Calculated properties

clean Ru(0001) surface, reaction Hf(MeCp)2Me(OMe) → Hf(MeCp)2(OMe)* + Me* (Hf(MeCp)2Me(OMe) = methoxo(methyl)bis(methylcyclopentadienyl)hafnium) at a full inhibitor layer of acetylacetone (enol) (bound by Hacac → C5H7O2* + ½ H2; 2.5 per nm²), in-plane cell area 1.57 nm², pressure of the gas 10 Pa by transition-state theory on rev-vdW-DF2//r2SCAN+rVV10 (remark: not checked against measurements; from a constrained structure, not a true saddle; with estimated vibrations) -> base-10 logarithm of the unimolecular rate constant from the adsorbed state in s⁻¹ at 250 °C 0.8
polar orthorhombic (Pca21) ZrO2 with Y on 6.25% of the cation sites and Ta on 6.25% of the cation sites, stress-free, one quasi-random Zr28Y2Ta2O64 cell, uniform polarization reversal with the polar and spacer layers swapping roles by DFT-PBEsol (remark: not checked against measurements; another path to the same state is lower) -> ΔEsw (switching barrier) 96.1 meV per formula unit
Cl substituting for Si at the (113) twin boundary in C54 TiSi2, substituting for Si 0.5 Å from the boundary plane, one solute atom per 0.72 nm², with a the shortest axis and c the longest by DFT-r2SCAN (remark: not checked against measurements) -> segregation energy E_seg (zero: solute substituting in bulk TiSi2, negative: bound) -0.41 eV
gas-phase ion-pair formation e⁻ + TiCpMe3 → TiMe3⁺ + Cp⁻ + e⁻ by r2SCAN-D4//ωB97X-D3(BJ) (remark: not checked against measurements) -> thermodynamic threshold energy at 0 K 8.81 eV
Rh2Si [Pnma], off-center O on Rh's site, the 4c Rh site whose nearest neighbor is Si at 2.47 Å by DFT-r2SCAN (remark: another form has nearly the same energy) -> ΔV_rel, 192-site supercell 0.8 Å^3, distance from the point-defect atom to the closest silicon atom 1.74 Å, off-center displacement of the O defect atom 1.17 Å, Bader charge of the O defect atom -1.50 e
pre-abstraction complex for WF6 + SiCl3 → WF5 + SiCl3F (gas phase), doublet state by ωB97M-V//ωB97X-D3(BJ) (remark: not checked against measurements; strong spin-orbit coupling is left out) -> enthalpy at 298 K with respect to the infinitely separated reactants -5.6 kJ/mol
ScF3(100), fivefold site, top Sc atom (originally bonded to 5 F) carrying 1 Cl (the surface has 1 F fewer), simulation cell with a 1.62 nm² cross-section parallel to the surface by r2SCAN+rVV10 -> atomic charge of Sc from Bader analysis 2.26 e, outward displacement Δz of the scandium atom 0.00 Å, length of the shortest bond between Sc and a surface atom 1.98 Å, remaining back-bond count of the Sc atom to the surface 5
bare Ru(0001) vs. a-HfO2 (6.7 OH/nm²), initial uptake of (cyclopentadienyl)tris(dimethylamido)hafnium after the inhibitor 1,3-dimethylimidazol-2-ylidene (100 Pa; a layer with a one-molecule gap in each cell wherever it stays), precursor gas at 10 Pa by transition-state theory on r2SCAN+rVV10 (no better than guessing on published processes) (remark: this method missed its lab check on sticking probabilities; first steps on ideal surfaces, not a film's selectivity; one patch of a glass that a learned potential made; this approach missed its lab check on selectivity; uptake on Ru(0001) is rough) -> log10 of the relative uptake rate on Ru(0001) versus HfO2 at 150 °C -14.2, log10 of the relative uptake rate on Ru(0001) versus HfO2 at 250 °C -13.6, log10 of the relative uptake rate on Ru(0001) versus HfO2 at 350 °C -13.1